Calculated properties

* amorphous SiO₂ with 4.1 OH/nm², tetrakis(dimethylamido)titanium adsorbed on a full inhibitor layer of acetic acid (bound by AcOH + OH* → C2H3O2* + H2O; 3.4 per nm²), less one molecule per cell,, 1.45 nm² supercell: transition-state theory on ωB97M-V//r²SCAN+rVV10 (remark: not checked against measurements; one patch of a glass that a learned potential made; the slab has a lower form; with estimated vibrations) activation energy for molecular desorption from the Arrhenius equation at 250 °C 0.77 eV, log10 of the molecular desorption rate constant in s⁻¹ at 150 °C 9.7, log10 of the molecular desorption rate constant in s⁻¹ at 250 °C 11.4, log10 of the molecular desorption rate constant in s⁻¹ at 350 °C 12.6
* bare Ru(0001) surface, tricarbonyl(1,3-cyclohexadiene)ruthenium adsorbed, 1.01 nm² supercell: transition-state theory on optB88-vdW//r²SCAN+rVV10 (remark: not checked against measurements) activation energy for molecular desorption from the Arrhenius equation at 250 °C 3.27 eV, log10 of the molecular desorption rate constant in s⁻¹ at 150 °C -18.2, log10 of the molecular desorption rate constant in s⁻¹ at 250 °C -10.7, log10 of the molecular desorption rate constant in s⁻¹ at 350 °C -5.6, log10 of the molecular desorption rate constant in s⁻¹ at 450 °C -2.0
* bare Cu(111), methoxo(methyl)bis(methylcyclopentadienyl)hafnium adsorbed on a full inhibitor layer of acetic acid (bound by AcOH → C2H3O2* + ½ H2; 6.7 per nm²), less one molecule per cell,, 1.48 nm² cell: transition-state theory on optB88-vdW//r²SCAN+rVV10 (remark: not checked against measurements; the inhibitors move aside, over an unknown barrier; with estimated vibrations) activation energy for molecular desorption from the Arrhenius equation at 250 °C 0.78 eV, log10 of the molecular desorption rate constant in s⁻¹ at 150 °C 9.4, log10 of the molecular desorption rate constant in s⁻¹ at 250 °C 11.2, log10 of the molecular desorption rate constant in s⁻¹ at 350 °C 12.4
* bare W(110) surface, HfCl4 adsorbed on a full inhibitor layer of pyridine (bound by pyridine → C5H4N* + ½ H2; 4.7 per nm²), less one molecule per cell,, 1.48 nm² supercell: transition-state theory on r²SCAN+rVV10 (remark: not checked against measurements; the inhibitors move aside, over an unknown barrier; with estimated vibrations) activation energy for molecular desorption from the Arrhenius equation at 250 °C 2.96 eV, log10 of the desorption prefactor of the molecularly adsorbed species in s⁻¹ at 250 °C 18.3, log10 of the molecular desorption rate constant in s⁻¹ at 150 °C -16.9, log10 of the molecular desorption rate constant in s⁻¹ at 250 °C -10.2, log10 of the molecular desorption rate constant in s⁻¹ at 350 °C -5.6